DFT results

## monoclinic MnCo in Cm, no. 8
r²SCAN results
mean Bader charge (Mn): 0.34 e
mean Bader charge (Co): -0.34 e

## orthorhombic La$_{3}$Ni$_{4}$Ge$_{4}$ in Immm, no. 71
r²SCAN results
interband ε2 (0.5 eV): 59
interband ε2 (0.75 eV): 39
interband ε2 (1 eV): 26
interband ε2 (1.25 eV): 20
interband ε2 (1.5 eV): 16
interband ε2 (2 eV): 12

## Zr2Rh3Cu4 in C2/m
r²SCAN results
absorption of a small sphere in water (400 to 700 nm): 9.6 μm²/μm³
absorption of a small sphere in water (700 to 1350 nm): 4.8 μm²/μm³

## orthorhombic MgTi$_{2}$O$_{5}$ in Cmc2$_{1}$, no. 36
r²SCAN results
distance to the next valence band: 0.07 eV